Calculated properties

formula  symmetry  case  functional  remark  calculated electronic gap between occupied and empty levels [eV]
Al3P2As  P3m1  neutral As vacancy, 24-atom cell  r2SCAN meta-GGA  -  0.000
MgCu2SnTe4  I-42m  -  r2SCAN0  -  1.635
ordered Cd0.2Hg0.8S0.2Se0.8  Imm2  neutral S interstitial (S_{i}), 30-atom cell  DFT (PBEsol)  -  0.000
sodium hexafluorobismuthate  R-3  Ba atom occupying a Na lattice site (Ba_{Na}), 1 in 4  DSH  doubtful: the k-mesh, or the interpolation on it, may be too coarse  0.423
ordered Ga0.6Al0.4P0.6Sb0.4  Cm  S atom occupying a P lattice site (S_{P}) (site 2 of 2), 1 in 9  DFT (PBEsol)  -  0.000
AlScY2O6  R-3  Ti atom occupying a Sc lattice site (Ti_{Sc}), 1 in 4  GW (G0W0 from HSE06)  -  3.649
ordered InP0.125As0.875  R3m  Zn atom occupying an In lattice site (Zn_{In}) (site 8 of 8), 4.17% Zn  r2SCAN+D3(BJ)-ATM  -  0.000
ordered Ta0.25Nb0.75P  Cm  -  HSEsol  -  0.000